With HSE06 on r2SCAN geometries, we obtain for β-Ga2O3:Se (C2/m) with [Se] = 1.6×10²¹ cm⁻³ (2.78% of the O sites) (periodic array of neutral dopants, site beside 3 Ga (1 of them tetrahedral), at the undoped r2SCAN lattice, no spin-orbit coupling) (remark: not checked against measurements) a theoretical mean energy of the lowest impurity band in the gap (above the valence band edge) of 0.57 eV, a theoretical bottom of the lowest impurity band in the gap (above the valence band edge) of 0.50 eV, a theoretical top of the lowest impurity band in the gap (above the valence band edge) of 0.85 eV, a filling of the lowest impurity band in the gap of 100 %, a share on Se of the lowest impurity band in the gap of 31 % and a share on Se's neighbors of the lowest impurity band in the gap of 12 %.